At the rSCAN level, ZrIrGe (P-6m2) shows a ΔEf of -0.87 eV atom⁻¹.
According to DFT-LDA, SrGa2H2 (P-3m1, #164) has an electronic DOS in a window of about ±0.2 eV centered on the Fermi energy of 0.048 states/eV per atom.
At the BLYP level, V2CGe (P63/mmc, #194) shows an electronic DOS in a window of about ±0.2 eV centered on the Fermi energy of 0.696 states/eV per atom.
At the PET-MAD-S 1.6 (machine-learned potential) level, AgInAt4 (I-4, #82) shows an elastic stiffness c44 of 8.11 GPa, an isotropic Poisson ratio (VRH) of 0.312, an aggregate compressional wave velocity VP of 1.504 km/s, a vt (polycrystal) of 0.787 km/s and a ΘD (elastic) of 75.08 K.
At the HSE level, ordered Cd0.25Zn0.75Se (R3m, #160) (+2.4% biaxial strain in the (11-20) plane) shows a lattice strain perpendicular to the (11-20) planes of -1.745 %.
According to r2SCAN+SOC, Nb4Pt (I4/m, #87) has a ΔEf of -0.30 eV atom⁻¹.
At the rVV10 level, ordered Hf3Te0.5Se1.5 (Amm2, #38) (+1.5% biaxial strain in the (001) plane, other dimensions held) (remark: without LO-TO splitting) shows a highest optical phonon frequency at Γ of 189 1/cm.
According to GGA-PBEsol, CdSb2 (P43212) has an orientationally averaged effective hole mass (harmonic average) of 0.363 m₀, a shear modulus (VRH average) of 15.80 GPa, a VRH-averaged elastic modulus E of 41.68 GPa, an elastic stiffness c11 of 54.16 GPa and an elastic stiffness c12 of 31.97 GPa.